Calculated properties

[r2SCAN on PBEsol geometries] Ru in P63/mmc, No. 194, randomly placed Ag atoms on Ru sites, 3.1 per 100 lattice sites: N(EF) = 0.82 states/(eV atom)
[DFT (PBEsol)] TiSi2 in Fddd, No. 70, randomly placed Nb atoms on Ti sites, 6.2 per 100 lattice sites, or 19% of the Ti sites: N(EF) = 0.29 states/(eV atom)
[DFT (PBEsol)] amorphous phase of W60Si15N25, melt-quenched (remark: a learned potential made the glass): electronic density of states at the Fermi energy = 0.47 states/(eV atom)
[PBEsol on rescaled r2SCAN geometries] TaSi2 in P6222, No. 180, free-standing 2.4 nm thick (0001) film, 11 atomic layers: N(EF) = 0.535 states/(eV atom)
[LDA on PBEsol geometries] Cu in Fm-3m, No. 225, randomly placed Hf atoms on Cu sites, 2.9 per 100 lattice sites: N(EF) = 0.33 states/(eV atom)
[LDA on PBEsol geometries] IrAl in Pm-3m, randomly placed Si atoms on Al sites, 6.1 per 100 lattice sites, or 12% of the Al sites (remark: a cell changed shape, which a film might not allow): N(EF) = 0.28 states/(eV atom)
[RPBE on rescaled r2SCAN geometries] Nb3Al in Pm-3n, No. 223, free-standing 0.64 nm thick (111) film, 9 atomic layers, both faces Al-terminated: N(EF) = 0.966 states/(eV atom)
[LDA on PBEsol geometries] RuAl in Pm-3m, No. 221, randomly placed P atoms on Al sites, 2.8 per 100 lattice sites, or 6% of the Al sites: N(EF) = 0.74 states/(eV atom)